Simulation summary

- Cs2KPdF6 (I4/mmm): DFT (r2SCAN) ⟨V_Bader⟩(Cs) 34.4 Å^3, ⟨V_Bader⟩(K) 17.7 Å^3, ⟨V_Bader⟩(Pd) 12.1 Å^3, ⟨V_Bader⟩(F) 15.4 Å^3
- ZrTi4S8 (R-3m): DFT (r2SCAN) ⟨V_Bader⟩(Zr) 12.7 Å^3, ⟨V_Bader⟩(Ti) 9.2 Å^3, ⟨V_Bader⟩(S) 24.5 Å^3
- Mg2Pd3Si (Cmmm): DFT (r2SCAN) ⟨V_Bader⟩(Mg) 5.5 Å^3, ⟨V_Bader⟩(Pd) 22.2 Å^3, ⟨V_Bader⟩(Si) 12.6 Å^3
- RbNpSn2Br8 (P2/m): r2SCAN+U ⟨V_Bader⟩(Rb) 28.4 Å^3, ⟨V_Bader⟩(Np) 22.5 Å^3, ⟨V_Bader⟩(Sn) 25.2 Å^3, ⟨V_Bader⟩(Br) 42.5 Å^3
- Sc2Zr3C4 (C2/m): DFT (r2SCAN) ⟨V_Bader⟩(Sc) 11.5 Å^3, ⟨V_Bader⟩(Zr) 14.3 Å^3, ⟨V_Bader⟩(C) 16.4 Å^3
- RbPuGeS4 (P-1): r2SCAN+rVV10 ⟨V_Bader⟩(Rb) 28.2 Å^3, ⟨V_Bader⟩(Pu) 20.5 Å^3, ⟨V_Bader⟩(Ge) 12.2 Å^3, ⟨V_Bader⟩(S) 31.0 Å^3
- NaSn2IBr4 (C2/m): r2SCAN+rVV10 ⟨V_Bader⟩(Na) 9.4 Å^3, ⟨V_Bader⟩(Sn) 23.6 Å^3, ⟨V_Bader⟩(I) 43.2 Å^3, ⟨V_Bader⟩(Br) 35.6 Å^3
- Rb2LiBiCl6 (Fm-3m): r2SCAN+rVV10 ⟨V_Bader⟩(Rb) 29.8 Å^3, ⟨V_Bader⟩(Li) 3.5 Å^3, ⟨V_Bader⟩(Bi) 19.2 Å^3, ⟨V_Bader⟩(Cl) 32.9 Å^3